Computed values

WNbMoAl [P4mm] by HSEsol (remark: doubtful) -> mean Fermi velocity 3.768 10⁵ m/s
CuAg3Ge2S4Te2 [P1] by PBEsol -> bulk modulus 60 GPa
Ta4CuAu2 [Cmmm], on the lattice of Ta4CuNi2 by PET-OMat-S (machine-learned potential) (remark: without LO-TO splitting) -> top optical phonon 380 cm-1
ScRhCu4 [F-43m, #216], lattice fixed to that of TiRhCu4 by SOGGA -> calculated band gap 0.0 eV
InNbO3 [R3m, #160] by WC -> volume 13 Å³/atom
Zr2Mo3Ir [R-3m, #166], [11-20], [1-100] shear strain component = +4.5% by PET-MAD-S 1.6 (machine-learned potential) -> lowest optical phonon at the zone centre (negative if imaginary) 86.65 cm⁻¹
Cs2TlCl3 [Immm, #71] by AK13 (remark: doubtful) -> hole mass (harmonic mean over directions) 2.052 m_e
HfZr2TiO8 [I-42m, #121], +2% (001) biaxial strain by HSE06 -> calculated band gap 5.1 eV
CaInVF6 [P312], -2.25% uniaxial strain along [0001] by PET-OMat-S (machine-learned potential) -> lowest optical phonon at the zone centre (negative if imaginary) 59.53 cm⁻¹
RuAsP [Pmn2_1, #31], +3% (001) biaxial strain by r2SCAN -> energy relative to the unstrained cell 34.19 meV/atom, mean in-plane stress, positive in tension 11.11 GPa
CdIn2GeN4 [I-42m, #121] by PBEsol+D3 -> volume 14 Å³/atom
IrAl5 [Pmmm, #47], +2.4% (010) biaxial strain by HISS (remark: without LO-TO splitting) -> top optical phonon 406 cm-1